{"formula": "Mg2Cu3PtZn6", "sg": "Imm2", "xc": "r2SCAN", "average nearest-neighbor distance around Cu (CN = 6) [Å]": 2.529}
{"formula": "monoclinic RbCuAg2TeSe", "sg": "Cm", "xc": "HSE06", "average nearest-neighbor distance around Cu (CN = 6) [Å]": 2.711, "average nearest-neighbor distance around Ag (CN = 6) [Å]": 2.830}
{"formula": "monoclinic Li2CuVS3Se", "sg": "Cm", "xc": "HSE06", "average nearest-neighbor distance around Cu (CN = 6) [Å]": 2.465, "average nearest-neighbor distance around Li (CN = 6) [Å]": 2.663}
{"formula": "orthorhombic ScPdCu2Ni2", "sg": "Imm2", "xc": "r2SCAN", "average nearest-neighbor distance around Cu (CN = 6) [Å]": 2.395}
{"formula": "monoclinic RbCu2AgTeSe", "sg": "Cm", "xc": "HSE06", "average nearest-neighbor distance around Cu (CN = 6) [Å]": 2.672, "average nearest-neighbor distance around Ag (CN = 6) [Å]": 2.787}